First-principles data

| compound | case | theory | remark | mean defect scattering rate of 0.5 THz phonons [ns⁻¹] | mean defect scattering rate of 1 THz phonons [ns⁻¹] | mean defect scattering rate of 1.5 THz phonons [ns⁻¹] | mean defect scattering rate of 2 THz phonons [ns⁻¹] | mean defect scattering rate of 3 THz phonons [ns⁻¹] |
|---|---|---|---|---|---|---|---|---|
| zinc blende ZnSe | Si substitutional on Zn, charge +2, defect conc. 1E20 cm-3, w/o free-carrier scattering | PBEsol (partly with r2SCAN force constants) + T-matrix and Boltzmann transport | the same calculation in r2SCAN missed its lab check on dopants that give free carriers; the defect's scattering is probably a little low | 0.031 | 0.63 | 12 | 65 | 55 |